* (100) CsBeBN$_{2}$ surface in Pmc2$_{1}$, no. 26, same orientation, cut at a different position: r2SCAN+rVV10 (remark: may be polar) surface energy γ 1.17 J/m^2
* (10$\bar{1}$7) LiMoN$_{2}$ surface in R3m, no. 160: r2SCAN+rVV10 surface energy γ 1.41 J/m^2
* (100) perovskite MgNi$_{3}$C surface: DFT-r2SCAN surface energy γ 1.73 J/m^2
* CaScRh2 in Fm-3m, (311) surface: DFT-PBE surface energy γ 1.33 J/m^2
* (101) AcZnSi surface in I4$_{1}$md, no. 109: DFT-r2SCAN surface energy γ 1.11 J/m^2
* (101) CuTcO$_{4}$ surface in I$\bar{4}$, no. 82: r2SCAN+rVV10 (remark: may be polar) surface energy γ 0.40 J/m^2
* (112) CaAu$_{2}$Si$_{2}$ surface in I4/mmm, no. 139: DFT-r2SCAN surface energy γ 0.92 J/m^2
* (0001) Th$_{2}$CTeSe surface in P3m1, no. 156: r2SCAN+D4 surface energy γ 0.12 J/m^2
* (0001) BaLa$_{4}$Y$_{5}$ surface in P$\bar{6}$m2, no. 187: DFT-PBE surface energy γ 0.38 J/m^2
* (01$\bar{1}$2) delafossite LaCuO$_{2}$ surface in R$\bar{3}$m, no. 166: r2SCAN+rVV10 surface energy γ 0.73 J/m^2
* (001) V$_{9}$Pt surface in P4/mmm, no. 123, same orientation, cut at a different position: DFT-PBE surface energy γ 2.22 J/m^2
* (111) WSi$_{2}$O$_{7}$ surface in P2, no. 3: r2SCAN+rVV10 (remark: may be polar) surface energy γ 1.64 J/m^2